DFT results

With r2SCAN-D4//PBE0-D3(BJ), we obtain for the gas-phase reaction BHF2 → BF2 + H (remark: not checked against measurements) a reaction enthalpy at 298 K of 431.7 kJ/mol.
With r2SCAN with semicore states, we obtain for an O atom (bonded to 1 In, 1 Ga and 1 Zn at 1.84 to 2.16 Å) in amorphous InGaZnO4 with a low mass density of 5.53 g cm⁻³ (quenched, defect-free, sample ID 1) (remark: such values missed their lab check; a learned potential made the glass) a quadrupole coupling C_Q of ¹⁷O of 4.56 MHz.
Calculations on a slab model of the orthorhombic Pca21 ZrO2 (001) surface (free-standing, 4 cation layers) ([001] polar axis, fluorine replacing oxygen 2 for 1, 2 O replaced per 27 Å² on each face, face polarity from the unrelaxed cut) with LDA on r2SCAN+rVV10 geometries (remark: not checked against measurements; the film left that phase as it relaxed, and what it became depends on the search; rough, as the bare film leaves this phase) yield an energy change from the bare film (per O replaced by 2 F, taking up HF and giving off H2O, negative if favorable) of -2.716 eV.
Calculations on the O–vacancy complex in V (space group Im-3m, #229) (O coordinated by 5 V, vacancy formation energy included, O referenced to gas-phase O2) with PBEsol on rescaled r2SCAN geometries (remark: not checked against measurements; run without spin, though r2SCAN would give the crystal moments) yield a solution energy (without zero-point energy) of -2.47 eV and a solution energy (with zero-point energy from r2SCAN) of -2.43 eV.
With r2SCAN, we obtain for a Zn atom (neighbours O at 1.92, 2.01 and 2.03 Å; H at 1.61 Å; nearest metal Zn at 2.78 Å; 1.61 Å from the defect) at an O vacancy holding one H (charge 0; as H on metal; the missing O was bonded to 1 Ga and 3 Zn; nearest metals Ga at 2.0 Å, Zn at 2.0 Å, Zn at 2.3 Å, Zn at 2.6 Å and Ga at 3.5 Å) in amorphous oxide of Ga and Zn in the atomic ratio 1:2 (remark: a learned potential made the glass; this form is never the stable one in HSE06) a net s spin on the atom (in its PAW sphere) of 0.006 electrons, a net p spin on the atom (in its PAW sphere) of 0.007 electrons and a net d spin on the atom (in its PAW sphere) of 0.003 electrons.
With transition-state theory on optB88-vdW//r2SCAN+rVV10, we obtain for the reaction [C6H5O]* + MoO2Cl2 → Cl* + [C6H5O]MoO2Cl at a full inhibitor layer of phenol (bound by phenol → C6H5O* + H*; 1.7 per nm²) on a-Si3N4 surface bearing 4.3 NH2 groups and 4.3 NH groups per nm² (10 Pa gas pressure, 1.16 nm² cell) (remark: not checked against measurements; its edge-sharing tetrahedra may be unusually reactive; one patch of a glass that a learned potential made; the slab has a lower form; with estimated vibrations) a log10 of the net rate per site in s⁻¹, ignoring competing reactions (250 °C) of -6.9, a log10 of the net rate per site in s⁻¹, ignoring competing reactions (400 °C) of -5.0 and a log10 of the net rate per site in s⁻¹, ignoring competing reactions (550 °C) of -4.1.
Calculations on ZrN (space group Fm-3m) (in shear on (111) along [11-2], other stresses relaxed) with r2SCAN (remark: past the first instability in r2SCAN) yield a true shear stress (at 28% shear strain) of 37.1 GPa, a true shear stress (at 31.5% shear strain) of 38.6 GPa, a true shear stress (at 35% shear strain) of 39.5 GPa, a true shear stress (at 38.5% shear strain) of 39.8 GPa, a true shear stress (at 42% shear strain) of 40.6 GPa and a true shear stress (at 45.5% shear strain) of 40.9 GPa.
Calculations on wurtzite Al0.75Sc0.25N with oxygen substituted on 12.5% of anion sites and a compensating cation-vacancy concentration of 4.17% of cation sites (fully relaxed, single Al34Sc12N42O6 SQS) with r2SCAN yield a longitudinal sound speed along c at open circuit of 9.16 km/s.
With ωB97X-D3(BJ), we obtain for gaseous InH2I⁻ (doublet, anion of: dihydridoiodoindium) a zero-point energy of 0.300 eV.
Calculations on gaseous GeN (name: germanium mononitride) with ωB97M-V without VV10//ωB97X-D3(BJ) (remark: not checked against measurements) yield a mean static electronic polarizability of 9.30 Å³.
Calculations on a Zn atom (bonded to 4 O; to 5 O without the defect; 2.38 Å from the defect) at an O vacancy holding one H (charge +1; as H on metal; the missing O was bonded to 1 In, 2 Ga and 1 Zn; nearest metals Ga at 1.8 Å, Ga at 2.1 Å, In at 2.2 Å, Zn at 2.4 Å and Zn at 3.6 Å) in amorphous In-Ga-Zn-O (In:Ga:Zn = 1:2:1) with r2SCAN (remark: not checked against measurements; a learned potential made the glass; without the cell's charged background, about 0.2 eV higher per unit of positive charge; with the core hole its sign may differ) yield an initial-state Zn 1s binding-energy shift (relative to its element's mean in the defect-free film) of 0.34 eV and an initial-state Zn 1s binding-energy shift (relative to the same atom without the defect) of 0.47 eV.
Calculations on missing N atom near the interface of an Al2O3 film on GaN(0001) (6.2 Å into the GaN from interface 2, the N face, (000-1), of GaN against Al2O3, total charge +2, reaction: H in the N vacancy → the vacancy + H on a nearby anion) with HISS + transition-state theory with a kT/h prefactor (remark: one path at one site in one model; not checked against measurements) yield a log10 of the zero-point-corrected forward rate per second (at 125 °C) of -19.8 and a log10 of the zero-point-corrected forward rate per second (at 400 °C) of -6.2.
Calculations on gaseous FeH(CO)2⁺ (triplet, cation of: dicarbonylhydridoiron) with ωB97M-V//ωB97X-D3(BJ) (remark: a ground state's spin is unsure; a structure keeps a stray imaginary mode) yield an electronic energy of the quintet relative to the triplet of 0.05 eV.
With ωB97X-D3(BJ), we obtain for gaseous SiClBrI⁺ (singlet, cation of: bromochloroiodosilyl radical) a Hirshfeld charge on the Si atom of 0.47 e, a Hirshfeld charge on the Cl atom of 0.09 e, a Hirshfeld charge on the Br atom of 0.16 e and a Hirshfeld charge on the I atom of 0.28 e.
Calculations on a surface Mo atom (bonded to H, O and 10 Mo; 1.1 Å below the adsorbate-free surface's top heavy atom) beside reacted GeH4 (split into GeH3 (on Mo) and H (on Mo)) on Mo(110)-(2×1)-O (θ = 1/2, 3-fold hollow sites) (adsorption density 0.89 nm⁻²) with r2SCAN on r2SCAN+rVV10 geometries (remark: other products may be lower) yield a Bader charge of Mo (ground state) of 0.52 e and a Bader charge of Mo (with the core hole, counting its charge) of 0.07 e.
Calculations on the reaction Ru(dmbd)(CO)3 → Ru(dmbd)(CO)2* + CO* (Ru(dmbd)(CO)3 = tricarbonyl(2,3-dimethylbutadiene)ruthenium) on bare (0001) face of ruthenium (supercell area of 1.01 nm²) with r2SCAN+rVV10 (remark: not checked against measurements) yield a reaction energy (from the separated reactants to the adsorbed products, with the surface annealed) of -4.60 eV.
With transition-state theory on r2SCAN+rVV10 (no better than guessing on published processes), we obtain for the initial uptake of tricarbonyl(trimethylenemethane)ruthenium after the inhibitor aniline (100 Pa; a full layer wherever it stays) on pristine TiN(100) compared to amorphous Si3N4 bearing NH2 (4.3 nm⁻²) and NH (4.3 nm⁻²) (precursor gas at 10 Pa) (remark: this method missed its lab check on sticking probabilities; first steps on ideal surfaces, not a film's selectivity; one patch of a glass that a learned potential made; the limits are for a further step that takes 1 s or no time; the slab has a lower form; this approach missed its lab check on selectivity; uptake on TiN(100) is rough) a lower limit of log10 of the uptake rate on TiN(100) over that on Si3N4 (150 °C) of -46.6, a lower limit of log10 of the uptake rate on TiN(100) over that on Si3N4 (250 °C) of -38.1, a lower limit of log10 of the uptake rate on TiN(100) over that on Si3N4 (350 °C) of -32.2, a upper limit of log10 of the uptake rate on TiN(100) over that on Si3N4 (150 °C) of -42.6, a upper limit of log10 of the uptake rate on TiN(100) over that on Si3N4 (250 °C) of -33.0 and a upper limit of log10 of the uptake rate on TiN(100) over that on Si3N4 (350 °C) of -28.1.
With r2SCAN, we obtain for LaMg2Pd (space group Cmcm, #63) (after r2SCAN structural relaxation, unit cell with a < c < b) a product ρλ of resistivity and mean free path (constant mean free path, along a) of 14.2 ×10⁻¹⁶ Ω m², a product ρλ of resistivity and mean free path (constant mean free path, along b) of 41.8 ×10⁻¹⁶ Ω m², a product ρλ of resistivity and mean free path (constant mean free path, along c) of 21.8 ×10⁻¹⁶ Ω m² and a product ρλ of resistivity and mean free path (constant mean free path, from the conductivity's mean over directions) of 21.4 ×10⁻¹⁶ Ω m².
With r2SCAN+rVV10, we obtain for a free-standing (001) film of 6 cation layers cut from polar orthorhombic (Pca21) Hf0.5Zr0.5O2 (polar axis c, Hf and Zr in alternate planes, with 1 × (F⁻ added on the positive face and H⁺ added on the negative face) per 26 Å² cell) (remark: not checked against measurements) a mean bond length of F bound to 2 cations (at the polarization's positive face) of 2.28 Å, a mean Bader charge of F bound to 2 cations (at the polarization's positive face) of -0.78 e, a mean bond length of O bound to 2 cations (at the polarization's positive face) of 1.98 Å, a mean Bader charge of O bound to 2 cations (at the polarization's positive face) of -1.27 e, a mean bond length of O bound to 4 cations (at the polarization's positive face) of 2.19 Å and a mean Bader charge of O bound to 4 cations (at the polarization's positive face) of -1.35 e.
Calculations on the gas-phase reaction TaI4 → TaI3 + I with a collision-limit estimate on ωB97M-V//PBE0-D3(BJ) with Lindemann falloff (remark: not checked against measurements) yield a log10 of an upper bound on the rate constant in s⁻¹ (300 °C, in 100 Pa of N2) of -9.5.
With r2SCAN+rVV10, we obtain for the band of the rock of CH3 bonded to Si (mixed with the antisymmetric Si-C stretch of CH3 bonded to Si; the 2nd highest in wavenumber of 3 such; 2 modes per cell) at the reacting site after the step O-H* + SiMe3(OEt) → O-SiMe3* + EtOH on amorphous SiO2 with 4.1 OH/nm² (simulation cell of 1.5 nm²) (remark: such values missed their lab check in r2SCAN+rVV10; one small patch, and a learned potential made the glass; the product may have lower forms) a harmonic wavenumber of the band's lowest mode of 764 cm-1 and a harmonic wavenumber of the band's highest mode of 771 cm-1.
With r2SCAN, we obtain for La5Pb3P (space group P6_3/mcm, #193) (relaxed using the r2SCAN functional) (remark: its Fermi surface is small, so slight doping could change this greatly) a ballistic conductance per area (across the (0001) plane) of 0.0276 ×10¹⁵ S/m², a ballistic conductance per area (across the (10-10) plane) of 0.0236 ×10¹⁵ S/m², a ballistic conductance per area (across the (11-20) plane) of 0.0238 ×10¹⁵ S/m² and a ballistic conductance per area (across the (10-11) plane) of 0.0264 ×10¹⁵ S/m².
Calculations on an antiparallel PtS2 homobilayer with the stacking sequence AbC CbA (P⊥ = 8 GPa, sites bottom → top, anions uppercase) with optB86b-vdW (remark: not checked against measurements; sensitive to the choice of valence shells) yield an energy (enthalpy) relative to AbC AcB stacking of 533.91 meV per unit cell and an interlayer spacing between the facing atomic planes of 3.051 Å.
With ωB97M-V//ωB97X-D3(BJ), we obtain for MoO2Br2 + H2O2 → MoO2(OOH)Br + HBr (gas-phase protonolysis) (remark: this method missed its lab check on activation energies) an activation enthalpy at 298 K (from separated reactants, singlet path) of 40.4 kJ/mol.
With r2SCAN+rVV10, we obtain for the reaction Mo(MeCp)(CO)2(NO) → Mo(MeCp)(CO)(NO)* + CO (Mo(MeCp)(CO)2(NO) = dicarbonyl(methylcyclopentadienyl)(nitrosyl)molybdenum) on amorphous TiO2 with 4.1 OH/nm² (supercell area of 1.46 nm²) (remark: this method missed its lab check on barriers; one patch of a glass that a learned potential made) an activation barrier (from the adsorbed state) of 1.35 eV and a transition-state energy (relative to the separated reactants) of 0.34 eV.
With rev-vdW-DF2 on r2SCAN+rVV10 geometries, we obtain for one HF molecule in Si30C10O55H30 model of organosilicate glass (SiCOH) with a methyl-to-silicon ratio of 1:3 (one cell, at the bottleneck, ring composition Si10O10, d(center–nearest atom, pristine glass) = 2.62 Å, contact d_min = 2.14 Å (H···H)) (remark: not checked against measurements; the glass is a bond-switching model) a barrier to permeation (highest point of the easiest path through the glass, relative to the free gas) of -0.13 eV and a barrier to diffusion (highest point of the easiest path through the glass, relative to the lowest site) of 0.37 eV.
Calculations on BBB on Si-terminated NiSi2(111) with rev-vdW-DF2 (remark: this method missed its lab check; the surface itself rearranges) yield a formation energy (against BH3(g) and H2(g)) of -0.54 eV.
With rev-vdW-DF2, we obtain for Nb substituting for one Ti atom at a depth of 1.8 Å in Si-terminated C54 TiSi2(111) (c > b > a cell setting) (remark: the clean surface is partly reconstructed) a height of Nb above the clean surface's top atoms of -1.78 Å, a displacement of Nb from the lattice site of 0.03 Å, a distance from Nb to the nearest Si of 2.62 Å, a distance from Nb to the nearest Ti of 3.13 Å, a Bader charge of Nb of 0.79 e and a largest displacement of a host atom of 0.04 Å.
With LAK, we obtain for L12 LaSn3 (space group Pm-3m, #221) (relaxed using the r2SCAN functional) a product ρλ of resistivity and mean free path (constant mean free path) of 9.40 ×10⁻¹⁶ Ω m².
With PW6B95-D3(BJ)//ωB97X-D3(BJ), we obtain for an intermediate in the gas-phase ligand-exchange reaction MoO2Br2 + AlI3 → MoO2BrI + AlBrI2 (singlet spin state, old bonds retained alongside the new) (remark: not checked against measurements) an enthalpy at 298 K relative to the separated reactants of -49.4 kJ/mol.
With r2SCAN+rVV10, we obtain for Pca2₁ ZrO2 with 12.5% B on cation sites, compensated by vacancies on 3.12% of O sites (zero external stress, one Zr28B4O62 SQS supercell, one domain, index 1 for the long axis and 3 for the polar axis, pointing along P relative to fluorite) (remark: not checked against measurements; the polar phase is strongly distorted) an elastic constant C44 of 59 GPa, an elastic constant C55 of 59 GPa and an elastic constant C66 of 66 GPa.
With PBEsol + defect scattering theory, we obtain for Co_Ni in NiAl (space group Pm-3m, #221) (remark: not checked against measurements; it's magnetic in only some functionals) a residual resistivity in the dilute limit of 1.58 μΩ cm per at.%.